First-principles data

Formula & Symmetry & Case & Method & Phonon cutoff energy [meV] \\
\hline
erbium cobalt silicide (ErCoSi$_2$) & Cmcm & - & r²SCAN & 55 \\
ordered Ga$_{0.25}$Al$_{0.75}$P & P-43m & valence-band holes & PBEsol on HSE06 bands + SOC & 60 \\
Sr5Zn3 & P4/mmm & - & r²SCAN & 15 \\